When tetragonal AuNi5 (P4/mmm, #123) is calculated with HSE12s (remark: doubtful: the cell isn't fully relaxed), the calculated band-gap energy is 0.00 eV.
We ran vdW-DF-cx on monoclinic Ge2C3 (C2/m, #12) and found that its calculated band-gap energy is 0.44 eV.